First-principles data

a collision-limit estimate on r2SCAN-D4//PBE0-D3(BJ) predicts that the gas-phase reaction Y(nPr)Cl2 → YCl2 + nPr (remark: not checked against measurements) has a log10 of an upper bound on the high-pressure rate constant in s⁻¹ at 200 °C of -9.5, a log10 of an upper bound on the high-pressure rate constant in s⁻¹ at 300 °C of -4.4 and a log10 of an upper bound on the high-pressure rate constant in s⁻¹ at 400 °C of -0.9. a collision-limit estimate on ωB97M-V//PBE0-D3(BJ) predicts that the gas-phase reaction AlMe2(NEtMe) → AlMe2 + NEtMe (remark: not checked against measurements) has a log10 of an upper bound on the high-pressure rate constant in s⁻¹ at 200 °C of -24.8, a log10 of an upper bound on the high-pressure rate constant in s⁻¹ at 300 °C of -17.1 and a log10 of an upper bound on the high-pressure rate constant in s⁻¹ at 400 °C of -11.7. a collision-limit estimate on CCSD(T)//PBE0-D3(BJ) predicts that the gas-phase reaction SnMe3(OSiH3) → SnMe3 + OSiH3 (remark: not checked against measurements) has a log10 of an upper bound on the high-pressure rate constant in s⁻¹ at 200 °C of -30.1, a log10 of an upper bound on the high-pressure rate constant in s⁻¹ at 300 °C of -21.7 and a log10 of an upper bound on the high-pressure rate constant in s⁻¹ at 400 °C of -15.7. a collision-limit estimate on r2SCAN-D4//PBE0-D3(BJ) gives the gas-phase reaction [ZnHEt]2 → 2 ZnHEt (remark: not checked against measurements) a log10 of an upper bound on the high-pressure rate constant in s⁻¹ at 200 °C of 12.4. a collision-limit estimate on ωB97M(2)//PBE0-D3(BJ) gives the gas-phase reaction RuCpCl(CO)2 → RuCl(CO)2 + Cp (remark: not checked against measurements; far from the other functionals) a log10 of an upper bound on the high-pressure rate constant in s⁻¹ at 200 °C of -21.7, a log10 of an upper bound on the high-pressure rate constant in s⁻¹ at 300 °C of -14.2 and a log10 of an upper bound on the high-pressure rate constant in s⁻¹ at 400 °C of -9.0. a collision-limit estimate on r2SCAN-D4//PBE0-D3(BJ) predicts that the gas-phase reaction Ni(OAc)2 → Ni(OAc) + OAc (remark: not checked against measurements; a ground state's spin is unsure) has a log10 of an upper bound on the high-pressure rate constant in s⁻¹ at 200 °C of -25.3, a log10 of an upper bound on the high-pressure rate constant in s⁻¹ at 300 °C of -17.5 and a log10 of an upper bound on the high-pressure rate constant in s⁻¹ at 400 °C of -12.0. a collision-limit estimate on ωB97M(2)//PBE0-D3(BJ) gives the gas-phase reaction SnMe3(OSiMe3) → SnMe3 + OSiMe3 (remark: not checked against measurements) a log10 of an upper bound on the high-pressure rate constant in s⁻¹ at 200 °C of -28.3, a log10 of an upper bound on the high-pressure rate constant in s⁻¹ at 300 °C of -20.0 and a log10 of an upper bound on the high-pressure rate constant in s⁻¹ at 400 °C of -14.1. a collision-limit estimate on CCSD(T)//PBE0-D3(BJ) predicts that the gas-phase reaction BaF2 → BaF + F (remark: not checked against measurements) has a log10 of an upper bound on the high-pressure rate constant in s⁻¹ at 200 °C of -47.5, a log10 of an upper bound on the high-pressure rate constant in s⁻¹ at 300 °C of -36.5 and a log10 of an upper bound on the high-pressure rate constant in s⁻¹ at 400 °C of -28.7. a collision-limit estimate on CCSD(T)//PBE0-D3(BJ) predicts that the gas-phase reaction In(guan) → In + guan (guan: N,N'-diisopropyl-2-dimethylamidoguanidinato) (remark: not checked against measurements; spin-orbit coupling is treated only roughly; the program warned about an electronic state) has a log10 of an upper bound on the high-pressure rate constant in s⁻¹ at 200 °C of -20.7, a log10 of an upper bound on the high-pressure rate constant in s⁻¹ at 300 °C of -14.1 and a log10 of an upper bound on the high-pressure rate constant in s⁻¹ at 400 °C of -9.5. a collision-limit estimate on r2SCAN-D4//PBE0-D3(BJ) predicts that the gas-phase reaction Fe(C2Me2)(CO)4 → Fe(C2Me2)(CO)3 + CO (C2Me2: 2-butyne) (remark: not checked against measurements) has a log10 of an upper bound on the high-pressure rate constant in s⁻¹ at 200 °C of 9.3, a log10 of an upper bound on the high-pressure rate constant in s⁻¹ at 300 °C of 10.8 and a log10 of an upper bound on the high-pressure rate constant in s⁻¹ at 400 °C of 11.8. a collision-limit estimate on PBE0-D3(BJ) predicts that the gas-phase reaction CHBr3 → CHBr2 + Br (remark: not checked against measurements) has a log10 of an upper bound on the high-pressure rate constant in s⁻¹ at 200 °C of -9.1, a log10 of an upper bound on the high-pressure rate constant in s⁻¹ at 300 °C of -4.5 and a log10 of an upper bound on the high-pressure rate constant in s⁻¹ at 400 °C of -1.2. a collision-limit estimate on r2SCAN-D4//PBE0-D3(BJ) predicts that the gas-phase reaction V(NtBu)(OH)3 → V(NtBu)(OH)2 + OH (remark: not checked against measurements) has a log10 of an upper bound on the high-pressure rate constant in s⁻¹ at 200 °C of -26.3, a log10 of an upper bound on the high-pressure rate constant in s⁻¹ at 300 °C of -18.3 and a log10 of an upper bound on the high-pressure rate constant in s⁻¹ at 400 °C of -12.8. a collision-limit estimate on ωB97M-V//PBE0-D3(BJ) gives the gas-phase reaction BH3(NH2Me) → BH3 + MeNH2 (remark: not checked against measurements) a log10 of an upper bound on the high-pressure rate constant in s⁻¹ at 200 °C of 2.5, a log10 of an upper bound on the high-pressure rate constant in s⁻¹ at 300 °C of 5.1 and a log10 of an upper bound on the high-pressure rate constant in s⁻¹ at 400 °C of 7.0. a collision-limit estimate on ωB97M(2)//PBE0-D3(BJ) gives the gas-phase reaction GaH2(OMe) → GaH2 + OMe (remark: not checked against measurements) a log10 of an upper bound on the high-pressure rate constant in s⁻¹ at 200 °C of -25.9, a log10 of an upper bound on the high-pressure rate constant in s⁻¹ at 300 °C of -18.3 and a log10 of an upper bound on the high-pressure rate constant in s⁻¹ at 400 °C of -12.9. a collision-limit estimate on CCSD(T)//PBE0-D3(BJ) predicts that the gas-phase reaction AlH2(NEtMe) → AlH2 + NEtMe (remark: not checked against measurements) has a log10 of an upper bound on the high-pressure rate constant in s⁻¹ at 200 °C of -25.3, a log10 of an upper bound on the high-pressure rate constant in s⁻¹ at 300 °C of -17.6 and a log10 of an upper bound on the high-pressure rate constant in s⁻¹ at 400 °C of -12.3. a collision-limit estimate on CCSD(T)//PBE0-D3(BJ) gives the gas-phase reaction BMe2(StBu) → BMe2 + StBu (remark: not checked against measurements) a log10 of an upper bound on the high-pressure rate constant in s⁻¹ at 200 °C of -28.5, a log10 of an upper bound on the high-pressure rate constant in s⁻¹ at 300 °C of -20.1 and a log10 of an upper bound on the high-pressure rate constant in s⁻¹ at 400 °C of -14.2. a collision-limit estimate on ωB97M-V//PBE0-D3(BJ) predicts that the gas-phase reaction SiH3(OtBu) → SiH3 + OtBu (remark: not checked against measurements) has a log10 of an upper bound on the high-pressure rate constant in s⁻¹ at 200 °C of -32.7, a log10 of an upper bound on the high-pressure rate constant in s⁻¹ at 300 °C of -23.7 and a log10 of an upper bound on the high-pressure rate constant in s⁻¹ at 400 °C of -17.5. a collision-limit estimate on CCSD(T)//PBE0-D3(BJ) predicts that the gas-phase reaction Ta(NEt)Cl3 → Ta(NEt)Cl2 + Cl (remark: not checked against measurements) has a log10 of an upper bound on the high-pressure rate constant in s⁻¹ at 200 °C of -34.5, a log10 of an upper bound on the high-pressure rate constant in s⁻¹ at 300 °C of -25.5 and a log10 of an upper bound on the high-pressure rate constant in s⁻¹ at 400 °C of -19.1. a collision-limit estimate on PBE0-D3(BJ) predicts that the gas-phase reaction RuCp(allyl)(CO) → RuCp(allyl) + CO (remark: not checked against measurements) has a log10 of an upper bound on the high-pressure rate constant in s⁻¹ at 200 °C of -6.0, a log10 of an upper bound on the high-pressure rate constant in s⁻¹ at 300 °C of -1.8 and a log10 of an upper bound on the high-pressure rate constant in s⁻¹ at 400 °C of 1.2. a collision-limit estimate on CCSD(T)//PBE0-D3(BJ) predicts that the gas-phase reaction ReO3Cl → ReO3 + Cl (remark: not checked against measurements) has a log10 of an upper bound on the high-pressure rate constant in s⁻¹ at 200 °C of -26.6, a log10 of an upper bound on the high-pressure rate constant in s⁻¹ at 300 °C of -19.0 and a log10 of an upper bound on the high-pressure rate constant in s⁻¹ at 400 °C of -13.7. a collision-limit estimate on r2SCAN-D4//PBE0-D3(BJ) gives the gas-phase reaction GaH2(tBu) → GaH2 + tBu (remark: not checked against measurements) a log10 of an upper bound on the high-pressure rate constant in s⁻¹ at 200 °C of -7.9, a log10 of an upper bound on the high-pressure rate constant in s⁻¹ at 300 °C of -3.3 and a log10 of an upper bound on the high-pressure rate constant in s⁻¹ at 400 °C of -0.2. a collision-limit estimate on ωB97M(2)//PBE0-D3(BJ) predicts that the gas-phase reaction [AlMe2I]2 → 2 AlMe2I (remark: not checked against measurements) has a log10 of an upper bound on the high-pressure rate constant in s⁻¹ at 200 °C of 7.3, a log10 of an upper bound on the high-pressure rate constant in s⁻¹ at 300 °C of 9.4 and a log10 of an upper bound on the high-pressure rate constant in s⁻¹ at 400 °C of 10.8. a collision-limit estimate on PBE0-D3(BJ) gives the gas-phase reaction AlCl2(NH2) → AlCl(NH2) + Cl (remark: not checked against measurements) a log10 of an upper bound on the high-pressure rate constant in s⁻¹ at 200 °C of -36.1, a log10 of an upper bound on the high-pressure rate constant in s⁻¹ at 300 °C of -26.9 and a log10 of an upper bound on the high-pressure rate constant in s⁻¹ at 400 °C of -20.4. a collision-limit estimate on PBE0-D3(BJ) gives the gas-phase reaction Si(iBu)F3 → SiF3 + iBu (remark: not checked against measurements) a log10 of an upper bound on the high-pressure rate constant in s⁻¹ at 200 °C of -23.9, a log10 of an upper bound on the high-pressure rate constant in s⁻¹ at 300 °C of -16.3 and a log10 of an upper bound on the high-pressure rate constant in s⁻¹ at 400 °C of -10.9. a collision-limit estimate on PBE0-D3(BJ) gives the gas-phase reaction W(C6H6)2 → W(C6H6) + C6H6 (remark: not checked against measurements; a ground state's spin is unsure) a log10 of an upper bound on the high-pressure rate constant in s⁻¹ at 200 °C of -22.8, a log10 of an upper bound on the high-pressure rate constant in s⁻¹ at 300 °C of -15.4 and a log10 of an upper bound on the high-pressure rate constant in s⁻¹ at 400 °C of -10.2. a collision-limit estimate on CCSD(T)//PBE0-D3(BJ) predicts that the gas-phase reaction ZnCl(NH2) → ZnCl + NH2 (remark: not checked against measurements) has a log10 of an upper bound on the high-pressure rate constant in s⁻¹ at 200 °C of -21.6, a log10 of an upper bound on the high-pressure rate constant in s⁻¹ at 300 °C of -14.8 and a log10 of an upper bound on the high-pressure rate constant in s⁻¹ at 400 °C of -10.0. a collision-limit estimate on ωB97M(2)//PBE0-D3(BJ) gives the gas-phase reaction PH2(OtBu) → PH2 + OtBu (remark: not checked against measurements) a log10 of an upper bound on the high-pressure rate constant in s⁻¹ at 200 °C of -18.0, a log10 of an upper bound on the high-pressure rate constant in s⁻¹ at 300 °C of -11.6 and a log10 of an upper bound on the high-pressure rate constant in s⁻¹ at 400 °C of -7.0. a collision-limit estimate on CCSD(T)//PBE0-D3(BJ) predicts that the gas-phase reaction SiMe2(NMe2)2 → SiMe(NMe2)2 + Me (remark: not checked against measurements) has a log10 of an upper bound on the high-pressure rate constant in s⁻¹ at 200 °C of -23.0, a log10 of an upper bound on the high-pressure rate constant in s⁻¹ at 300 °C of -15.7 and a log10 of an upper bound on the high-pressure rate constant in s⁻¹ at 400 °C of -10.6. a collision-limit estimate on ωB97M(2)//PBE0-D3(BJ) predicts that the gas-phase reaction SeH(SMe) → SeH + SMe (remark: not checked against measurements) has a log10 of an upper bound on the high-pressure rate constant in s⁻¹ at 200 °C of -8.8, a log10 of an upper bound on the high-pressure rate constant in s⁻¹ at 300 °C of -4.3 and a log10 of an upper bound on the high-pressure rate constant in s⁻¹ at 400 °C of -1.2. a collision-limit estimate on PBE0-D3(BJ) gives the gas-phase reaction [Ge(NMe2)2]2 → 2 Ge(NMe2)2 (remark: not checked against measurements; at the collision or kT/h limit) a log10 of an upper bound on the high-pressure rate constant in s⁻¹ at 400 °C of 13.1. a collision-limit estimate on ωB97M-V//PBE0-D3(BJ) gives the gas-phase reaction V(SiH3)Cl3 → VCl3 + SiH3 (remark: not checked against measurements; unsure, as CCSD(T) disagrees) a log10 of an upper bound on the high-pressure rate constant in s⁻¹ at 200 °C of 3.2, a log10 of an upper bound on the high-pressure rate constant in s⁻¹ at 300 °C of 5.7 and a log10 of an upper bound on the high-pressure rate constant in s⁻¹ at 400 °C of 7.5. a collision-limit estimate on ωB97M(2)//PBE0-D3(BJ) predicts that the gas-phase reaction TiCpBr3 → TiCpBr2 + Br (remark: not checked against measurements) has a log10 of an upper bound on the high-pressure rate constant in s⁻¹ at 200 °C of -16.5, a log10 of an upper bound on the high-pressure rate constant in s⁻¹ at 300 °C of -10.7 and a log10 of an upper bound on the high-pressure rate constant in s⁻¹ at 400 °C of -6.6.